r2SCAN+rVV10 run on α-cristobalite SiO₂(101) at a single-silanol coverage of 4.9 groups/nm², etch step (*O)2SiF2 + PF5(g) → (*O)SiF3 + *OPF4 (PF5 breaking the Si-O back bond; once the site has reacted with 1 HF), A_cell = 1.63 nm² finished: length of the newly formed Si–F bond in the product = 1.58 angstrom, length of the newly formed O–P bond in the product = 1.61 angstrom
r2SCAN+rVV10 run on Si(100)-(2×1), with one H on each dimer atom, etch step (*Si)2(*SiH)SiF + HF(g) + NH3(g) → (*Si)2SiF2 + *SiH2 + NH3(g) (HF breaking the Si-Si dimer bond, with NH3 as the proton's relay), 1.18 nm² cell finished: length of the newly formed Si-F bond in the product = 1.60 angstrom, length of the newly formed Si-H bond in the product = 1.48 angstrom